{"compound": "ZrCu6Al", "space_group": "P4/mmm, #123", "method": "MACE-MPA-0 (machine-learned potential)", "lowest optical phonon at the zone centre (negative if imaginary) [cm⁻¹]": 67.74}
{"compound": "LuAuAg", "space_group": "I4mm, #107", "method": "MACE-MPA-0 (machine-learned potential)", "lowest optical phonon at the zone centre (negative if imaginary) [cm⁻¹]": 86.99}
{"compound": "CO2", "space_group": "Pbcn", "system": "-2.25% biaxial strain in the (100) plane, other dimensions held", "method": "rVV10", "lowest optical phonon at the zone centre (negative if imaginary) [cm⁻¹]": -26.85}
{"compound": "C14H20MnN2S10", "space_group": "P-1, #2", "method": "HSE06+D3(BJ)", "lowest optical phonon at the zone centre (negative if imaginary) [cm⁻¹]": 41.60}
{"compound": "CaZnSeTe", "space_group": "R3m, #160", "method": "DFT (PBEsol)", "lowest optical phonon at the zone centre (negative if imaginary) [cm⁻¹]": 21.69}
{"compound": "Ga4Al2N5P", "space_group": "Cm, #8", "method": "SevenNet-l3i5 (machine-learned potential)", "lowest optical phonon at the zone centre (negative if imaginary) [cm⁻¹]": 112.7}
{"compound": "Rb5RhSO2", "space_group": "P4/mmm, #123", "method": "DFT (PBEsol)", "lowest optical phonon at the zone centre (negative if imaginary) [cm⁻¹]": 13.47}
{"compound": "Si13C", "space_group": "Imm2", "method": "MEAM (force field)", "lowest optical phonon at the zone centre (negative if imaginary) [cm⁻¹]": 108.9}
{"compound": "FeCo2PtN", "space_group": "P4/mmm, #123", "method": "DFT (PBEsol)", "lowest optical phonon at the zone centre (negative if imaginary) [cm⁻¹]": 111.7}
{"compound": "Ta6Pt7", "space_group": "R-3m", "method": "EAM (force field)", "lowest optical phonon at the zone centre (negative if imaginary) [cm⁻¹]": 39.84}
{"compound": "Ba2SrNb3O9", "space_group": "Cmmm, #65", "method": "SevenNet-l3i5 (machine-learned potential)", "lowest optical phonon at the zone centre (negative if imaginary) [cm⁻¹]": 58.99}
{"compound": "Li2CuBiS4", "space_group": "I-42m, #121", "method": "MACE-MPA-0 (machine-learned potential)", "lowest optical phonon at the zone centre (negative if imaginary) [cm⁻¹]": 72.62}
{"compound": "La2RhAl4Ge2", "space_group": "I4/mmm, #139", "method": "DFT (PBEsol)", "lowest optical phonon at the zone centre (negative if imaginary) [cm⁻¹]": 75.86}
{"compound": "UBC", "space_group": "Cmcm, #63", "system": "+0.8% isotropic strain within the (001) plane", "method": "DFT (PBEsol)", "lowest optical phonon at the zone centre (negative if imaginary) [cm⁻¹]": 127.9}
{"compound": "ordered Zr0.8Ti0.2N", "space_group": "C2/m, #12", "method": "SevenNet-0 (machine-learned potential)", "lowest optical phonon at the zone centre (negative if imaginary) [cm⁻¹]": 112.8}
{"compound": "MgMnRhPt", "space_group": "F-43m, #216", "method": "MACE-MPA-0 (machine-learned potential)", "lowest optical phonon at the zone centre (negative if imaginary) [cm⁻¹]": 148.5}
{"compound": "Mo2PtNiSi2", "space_group": "F-43m", "method": "PET-OMat-S (machine-learned potential)", "lowest optical phonon at the zone centre (negative if imaginary) [cm⁻¹]": -34.43}
{"compound": "Ag3Cd2PO6", "space_group": "C2/m, #12", "method": "DFT (PBEsol)", "lowest optical phonon at the zone centre (negative if imaginary) [cm⁻¹]": 19.59}
{"compound": "ZrFeRhGa", "space_group": "F-43m, #216", "method": "DFT (PBEsol)", "lowest optical phonon at the zone centre (negative if imaginary) [cm⁻¹]": 193.0}
{"compound": "Zr3Ir2PdZnIn2", "space_group": "Amm2, #38", "method": "MACE-MPA-0 (machine-learned potential)", "lowest optical phonon at the zone centre (negative if imaginary) [cm⁻¹]": 69.83}
{"compound": "ZnPb2SnS4", "space_group": "C2/m, #12", "method": "DFT (r2SCAN)", "remark": "doubtful: it relaxed to a cell whose proportions differ from the given one's by over 8%", "lowest optical phonon at the zone centre (negative if imaginary) [cm⁻¹]": -80.06, "mean electronic relative permittivity": 12.17, "long-wavelength refractive index (mean over directions)": 3.489}
{"compound": "Li3NiH6", "space_group": "C2/m", "method": "PET-OMat-S (machine-learned potential)", "lowest optical phonon at the zone centre (negative if imaginary) [cm⁻¹]": -82.59}
{"compound": "TiSnPt10P2", "space_group": "I4/mmm", "method": "PET-MAD-S 1.6 (machine-learned potential)", "lowest optical phonon at the zone centre (negative if imaginary) [cm⁻¹]": 58.41}
{"compound": "SrMgTi2N4", "space_group": "P4mm", "method": "MACE-MPA-0+D3(BJ) (machine-learned potential)", "lowest optical phonon at the zone centre (negative if imaginary) [cm⁻¹]": -215.3}